DFT results

Compound & Case & Method & Remark & Pt 4f7/2 BE (vs. E$_F$, one-point calibration to experiment) [eV] & Platinum 4f7/2 core-electron binding energy shift (ΔCEBE) from the same level in the substrate [eV] & ΔBE_initial(Pt 4f7/2) vs. substrate peak [eV] & ΔBE_final(Pt 4f7/2) vs. substrate peak [eV] \\
\hline
bare Pt(111) & surface Pt atom (bonded to 9 Pt, and to N of the adsorbate; 0.2 Å above the adsorbate-free surface's top heavy atom; one of 2 alike) beside the adsorbed product of the step SiMe3* → SiMe2* + Me* (earlier: SiMe3(NMe2) dissociates at its bond to NMe2), coverage 0.94 per nm² & r2SCAN ΔSCF on r2SCAN+rVV10 geometries & its lab check passed, but had no case like this; the program warned about the relaxation's electronic state; the product may have lower forms & 71.36 & 0.29 & 0.09 & 0.20 \\